| Crystal | Space group | Method | Remark | AlRhPdZn–AlRhNiZn mixing energy (F-43m endmembers as reference) [meV/atom] |
|---|---|---|---|---|
| Al3Rh3NiPd2Zn3 | Imm2, orthorhombic | GGA-PBEsol | doubtful: the cell and its end members may not have kept one structure | 1.884 |